Simulation summary

HSE06 ΔSCF on r2SCAN geometries run on amorphous indium gallium zinc oxide with an atomic ratio of In:Ga:Zn = 1:4:1, Ga atom (neighbours O at 1.87, 1.88 and 1.90 Å; H at 1.55 Å; nearest metal Zn at 2.83 Å; 1.55 Å from the defect) at an O vacancy holding two H (charge 0; as two H on metals; the missing O was bonded to 3 Ga; nearest metals Ga at 2.1 Å, Ga at 2.3 Å, Ga at 2.9 Å, Zn at 3.0 Å and Ga at 3.2 Å) (remark: not checked against measurements; a learned potential made the glass; includes a lasting rearrangement of the glass) finished: Ga 2p binding energy relative to the average for gallium in the defect-free film = -0.18 eV
HSE06 ΔSCF on r2SCAN geometries run on amorphous-phase Ga2O3, Ga atom (with a share of the trapped electrons; neighbours O at 1.91, 1.95 and 1.97 Å; nearest metal Ga at 2.50 Å; 1.67 Å from the defect) at an O vacancy holding one H (charge -1; as H on metal; the missing O was bonded to 3 Ga; nearest metals Ga at 1.7 Å, Ga at 1.9 Å, Ga at 2.1 Å, Ga at 3.1 Å and Ga at 3.3 Å) (remark: not checked against measurements; a learned potential made the glass; metals trap two of the electrons; includes a lasting rearrangement of the glass; without the cell's charged background, about 0.2 eV higher per unit of positive charge) finished: Ga 2p binding energy relative to the average for gallium in the defect-free film = -0.13 eV
HSE06 ΔSCF on r2SCAN geometries run on amorphous gallium-zinc oxide (2:1 Ga:Zn), Ga atom (with a share of the trapped electrons; neighbours O at 1.89, 1.94 and 1.99 Å; nearest metal Ga at 2.44 Å; 3.18 Å from the defect) at interstitial H (charge -1; as a hydroxyl; nearest metals Ga at 2.4 Å, Zn at 2.5 Å, Zn at 2.7 Å, Ga at 3.2 Å and Ga at 3.2 Å) (remark: not checked against measurements; a learned potential made the glass; metals trap two of the electrons; without the cell's charged background, about 0.2 eV higher per unit of positive charge) finished: Ga 2p binding energy relative to the average for gallium in the defect-free film = -0.31 eV
LAK ΔSCF on r2SCAN geometries run on amorphous Ga-Zn oxide (Ga:Zn = 5:1), Ga atom (with a share of the trapped electrons; neighbours O at 1.91, 1.91 and 2.05 Å; nearest metal Ga at 2.47 Å; 2.55 Å from the defect) at interstitial H (charge -1; as a hydroxyl; nearest metals Ga at 2.3 Å, Zn at 2.4 Å, Ga at 2.6 Å, Ga at 3.1 Å and Zn at 3.2 Å) (remark: not checked against measurements; a learned potential made the glass; metals trap two of the electrons; without the cell's charged background, about 0.2 eV higher per unit of positive charge) finished: Ga 2p binding energy relative to the average for gallium in the defect-free film = -0.41 eV
PBEsol ΔSCF on HSE06 geometries run on pseudomorphic Al0.25Ga0.75N on GaN(0001), Ga atom (bonded to 4 N at 1.93 to 1.96 Å; 2.4 Å from the defect's centre; 3.5 Å into the GaN from the interface at the Ga face (0001) of GaN) at interstitial H (charge +1; 5.0 Å into the GaN from the interface at the Ga face (0001) of GaN) in a stack (remark: atoms' shifts narrowly missed their lab check; one small model of the interface; the alloy is an ordered stand-in) finished: defect-induced shift in the Ga 2p binding energy of the same atom = 0.36 eV, Ga 2p initial-state shift referenced to the same atom without the defect = 0.36 eV, final-state (screening) contribution to the Ga 2p binding energy shift relative to the same atom in the defect-free structure = 0.00 eV